First-principles data

| Formula | Symmetry | System | Functional | Remark | Result |
|---|---|---|---|---|---|
| Cu (copper) | Fm$\bar{3}$m | Sb solute atom at the (111) surface, (557) vicinal, no reconstruction, ⟨110⟩/{100} steps, terrace width 12.4 Å, Sb–Sb separation 7.6 Å parallel to the step, energy zero: Sb_Cu in the surface layer at mid-terrace | DFT (PBEsol) | not checked against measurements | relative energy of the solute on a step-edge Cu lattice site -0.40 eV; site energy for substitution of a top-layer Cu atom at the foot of the step 0.43 eV; E$_{site}$ (solute adatom attached to the step, μ_Cu = E$_{bulk}$ per atom) -0.21 eV; relative energy of the adatom-on-terrace configuration (additional Cu atom taken at the bulk energy per atom) 0.64 eV |
| Al$_3$Sc (scandium trialuminide) | Pm$\bar{3}$m | substitutional Ge on the Sc sublattice at an anti-phase boundary on (111), shift vector (1/2)[1$\bar{1}$0], taking its bulk site as zero | r2SCAN (VASP) | not checked against measurements; the reference site may not be converged | site energy ΔE with a coordination shell of 11 Al and 1 Sc, 1.2 Å from the central plane of the planar defect -1.060 eV; E$_{site}$ at d = 3.5 Å from the fault center (next to 12 Al) -0.348 eV; E$_{site}$ at d = 5.9 Å from the fault center (next to 12 Al) -0.070 eV; E$_{site}$ at d = 8.3 Å from the fault center (next to 12 Al) -0.092 eV |
| SiC (silicon carbide) | P6$_3$mc | oxygen occupying the carbon site at a triple Shockley fault with (5,3) stacking on the (0001) plane, 4H stacking, Zhdanov numbers ordered toward the Si-polar face, net charge 0, vs. its bulk k site | HSE06 on r2SCAN geometries (VASP) | not checked against measurements; a lower structure may be missing | site energy at 0.9 Å from the fault center toward the cation face (cubic stacking) -0.015 eV; site energy at 1.6 Å from the fault center toward the anion face (cubic stacking) -0.199 eV; site energy at 4.1 Å from the fault center toward the anion face (cubic stacking) -0.298 eV |
| BP (boron phosphide) | F$\bar{4}$3m | N substituting for P at the (111) coherent twin boundary, rotational twin, 0 charge state, energy at its bulk site set to zero | r2SCAN (VASP) | not checked against measurements | site energy at 1.0 Å from the fault center toward the cation face (hexagonal stacking) 0.100 eV; site energy at 1.6 Å from the fault center toward the anion face (cubic stacking) 0.018 eV; site energy at 3.6 Å from the fault center toward the cation face (cubic stacking) 0.024 eV; site energy at 4.3 Å from the fault center toward the anion face (cubic stacking) 0.002 eV; site energy at 6.9 Å from the fault center toward the anion face (cubic stacking) 0.000 eV |